Ti₂V₂SiGe in I4mm, with the lattice vectors of Hf₂V₂SiGe
functional: LDA
density of states N(E) averaged over approximately E_F ± 0.2 eV: 0.657 states/eV per atom

Hf6SnBi2 in P-62m, -3% uniaxial strain along [0001]
functional: PBEsol
density of states N(E) averaged over approximately E_F ± 0.2 eV: 0.687 states/eV per atom
total energy per atom referenced to zero strain: 6.606 meV per atom
longitudinal stress in uniaxial tension (+) or compression (−): -2.546 GPa

HfZrAl in P6₃/mmc
functional: vdW-DF
density of states N(E) averaged over approximately E_F ± 0.2 eV: 0.996 states/eV per atom
modulus of rigidity (Hill average): 53.11 GPa
E_Hill: 136.3 GPa
elastic constant C11: 177.7 GPa
elastic constant C12: 89.12 GPa
elastic constant C13: 58.00 GPa

MnCo₂B₄ in Immm
functional: HSE06
density of states N(E) averaged over approximately E_F ± 0.2 eV: 0.175 states/eV per atom
spin polarization near E_F: 10.74 %
largest atomic spin magnetic moment: 2.964 μ_B

TaTi₃C₂Al₂ in Pmm2, with the lattice vectors of TaTi₃C₂Si₂
functional: PBEsol
density of states N(E) averaged over approximately E_F ± 0.2 eV: 0.801 states/eV per atom

Mo2MnS2Se4 in P3m1
functional: r²SCAN+rVV10
remark: not the ground state
density of states N(E) averaged over approximately E_F ± 0.2 eV: 0.193 states/eV per atom
spin polarization near E_F: 87.27 %
largest atomic spin magnetic moment: 3.331 μ_B

Ni₆Ga₂Al in C2/m
functional: HSEsol
density of states N(E) averaged over approximately E_F ± 0.2 eV: 0.410 states/eV per atom

SnCd3Se4 in I4/mmm
functional: HSE06
density of states N(E) averaged over approximately E_F ± 0.2 eV: 0.095 states/eV per atom

WTi₄C₅ in R3m
functional: r2SCAN
density of states N(E) averaged over approximately E_F ± 0.2 eV: 0.090 states/eV per atom

SnWS2Se2 in P-3m1
functional: LDA
density of states N(E) averaged over approximately E_F ± 0.2 eV: 0.274 states/eV per atom

A15 V3Si in Pm-3n, +0.5% uniaxial strain along [110]
functional: r2SCAN
density of states N(E) averaged over approximately E_F ± 0.2 eV: 1.426 states/eV per atom
total energy per atom referenced to zero strain: -0.117 meV per atom
longitudinal stress in uniaxial tension (+) or compression (−): 0.550 GPa

Hf₃Mn₂Ag in P4/mmm
functional: r2SCAN
density of states N(E) averaged over approximately E_F ± 0.2 eV: 0.639 states/eV per atom

Zr₂MoGe₆ in C222
functional: r2SCAN
density of states N(E) averaged over approximately E_F ± 0.2 eV: 0.264 states/eV per atom
modulus of rigidity (Hill average): 101.6 GPa
E_Hill: 243.6 GPa
Poisson's ratio (Voigt–Reuss–Hill average): 0.199
longitudinal wave velocity of the polycrystalline aggregate: 5.904 km s⁻¹
polycrystalline shear wave velocity: 3.620 km s⁻¹

Fe6PtPdIr2 in P4mm
functional: HSE06
remark: not the ground state; doubtful: it relaxed to a cell whose proportions differ from the given one's by over 8%
density of states N(E) averaged over approximately E_F ± 0.2 eV: 0.250 states/eV per atom
spin polarization near E_F: -18.77 %
largest atomic spin magnetic moment: 3.652 μ_B

Cu₅Ge in R32, uniaxial [112̄0] strain of +0.75%
functional: vdW-DF3-opt2
density of states N(E) averaged over approximately E_F ± 0.2 eV: 0.277 states/eV per atom

TiTaMo5 in Fmm2
functional: HSE06
density of states N(E) averaged over approximately E_F ± 0.2 eV: 0.632 states/eV per atom

CaLa₂CoBi in Imma
functional: PBEsol
density of states N(E) averaged over approximately E_F ± 0.2 eV: 0.674 states/eV per atom

CrMn₂AlB₄ in Pmmm
functional: OFR2
density of states N(E) averaged over approximately E_F ± 0.2 eV: 0.564 states/eV per atom

U₂N₂Te in P3̄m1
functional: AM05
density of states N(E) averaged over approximately E_F ± 0.2 eV: 1.923 states/eV per atom
spin polarization near E_F: 72.63 %
largest atomic spin magnetic moment: 1.780 μ_B

ZrPt₂In₅ in I4/mmm, with the lattice vectors of ZrNi₂In₅
functional: r2SCAN
density of states N(E) averaged over approximately E_F ± 0.2 eV: 0.204 states/eV per atom

BaMgIn3 in I-4m2, +1.5% uniaxial strain along [100]
functional: r2SCAN
density of states N(E) averaged over approximately E_F ± 0.2 eV: 0.320 states/eV per atom

3R-tantalum(IV) sulfide in R3m, uniaxial [11̄00] strain of -1%
functional: vdW-DF-C09
density of states N(E) averaged over approximately E_F ± 0.2 eV: 0.773 states/eV per atom
average electron speed at the Fermi level: 2.636 10⁵ m/s

Ta3Ag2 in I4/mmm
functional: r2SCAN
density of states N(E) averaged over approximately E_F ± 0.2 eV: 0.577 states/eV per atom

Ti₂Mn₂VNiAl₂ in P4̄m2
functional: PBEsol+SOC
remark: doubtful
density of states N(E) averaged over approximately E_F ± 0.2 eV: 1.398 states/eV per atom
largest atomic spin magnetic moment: 2.167 μ_B
highest atom-resolved orbital moment m_L in absolute value: 0.044 μ_B

SbPS in P4/nmm, with the lattice vectors of SbPSe
functional: r²SCAN+D3(BJ)
density of states N(E) averaged over approximately E_F ± 0.2 eV: 0.336 states/eV per atom

TiAu₂Zn in P4/mmm
functional: r²SCAN-L
density of states N(E) averaged over approximately E_F ± 0.2 eV: 0.543 states/eV per atom
average electron speed at the Fermi level: 5.595 10⁵ m/s
spin polarization near E_F: 32.80 %
largest atomic spin magnetic moment: 0.795 μ_B

Bi2Te3 in C2/m, at 1.5 GPa
functional: LDA
density of states N(E) averaged over approximately E_F ± 0.2 eV: 0.084 states/eV per atom

Ti₂TaAl₃ in Cmmm
functional: SOGGA11
density of states N(E) averaged over approximately E_F ± 0.2 eV: 0.676 states/eV per atom

Ni₂AgCu₅ in C2/m, uniaxial [001] strain of +1%
functional: PBEsol
density of states N(E) averaged over approximately E_F ± 0.2 eV: 0.557 states/eV per atom
largest atomic spin magnetic moment: 0.053 μ_B
total energy per atom referenced to zero strain: 0.595 meV per atom
longitudinal stress in uniaxial tension (+) or compression (−): 1.677 GPa

B2 TiRu in Pm-3m, -1% uniaxial strain along [111]
functional: WC
density of states N(E) averaged over approximately E_F ± 0.2 eV: 0.265 states/eV per atom
average electron speed at the Fermi level: 6.720 10⁵ m/s
total energy per atom referenced to zero strain: 1.093 meV per atom
longitudinal stress in uniaxial tension (+) or compression (−): -2.497 GPa

CoNiAgCu in Pmm2
functional: r2SCAN
density of states N(E) averaged over approximately E_F ± 0.2 eV: 0.667 states/eV per atom
average electron speed at the Fermi level: 3.871 10⁵ m/s
spin polarization near E_F: -58.45 %
modulus of rigidity (Hill average): 49.57 GPa
E_Hill: 134.2 GPa
largest atomic spin magnetic moment: 2.090 μ_B

AgInBi in R3m
functional: r2SCAN
density of states N(E) averaged over approximately E_F ± 0.2 eV: 0.363 states/eV per atom